DFT results

AM05 gives Al3 C1 Ni9 in P4/mmm, #123 (under 9 GPa) a density of states within about 0.4 eV of the Fermi level of 0.614 states/eV per atom. DFT-PBEsol gives B1 In2 O1 Zr4 in P-3m1, #164 (under 8 GPa) a change in volume of -5.829 %. DFT-r2SCAN gives Si4GeSn3 in P2 (-1% biaxial strain in the (001) plane) a volume of 25 Å³ per atom. RPBE predicts that Co2 S6 Ta9 in P-62m, #189 has a density of states within about 0.4 eV of the Fermi level of 0.511 states/eV per atom.